Simulation summary

r2SCAN predicts that wurtzite magnesium telluride (space group No. 186) has a CBM effective mass of 0.19 mₑ.
LDA predicts that AgInPdZn (space group No. 216) has an electronic density of states near the Fermi level (within about 0.2 eV) of 0.287 states/eV per atom and a Fermi-surface average of v_F of 12.23 10⁵ m/s.
HISS gives La2Ni3Pt (space group No. 166) an electronic density of states near the Fermi level (within about 0.2 eV) of 0.365 states/eV per atom, a Hill shear modulus of 33.36 GPa, a Hill Young's modulus E_H of 91.54 GPa, an elastic modulus C11 of 170.3 GPa, an elastic modulus C12 of 95.59 GPa and an elastic modulus C13 of 94.94 GPa.
HSE06 predicts that TaZn3 (space group No. 187) has a mean atomic volume of 16.0 Å3/atom.
AM05 gives MgSn2As2 (space group R-3m) a mean atomic volume of 24.2 Å3/atom.
PBEsol gives Cr13Sn3 (space group No. 221) (remark: doubtful) an electronic density of states near the Fermi level (within about 0.4 eV) of 0.740 states/eV per atom, a DOS spin polarization near E_F of -42.47 % and a max. atomic spin moment m_s of 2.380 μ_B.
HSE06 gives V2Se3Te (space group R3m) (on the lattice of Mo2Se3Te) a magnetic moment of 0.35 μB per atom.
HISS gives Ag2Al2Cu (space group No. 139) a computed band gap of 0.00 eV.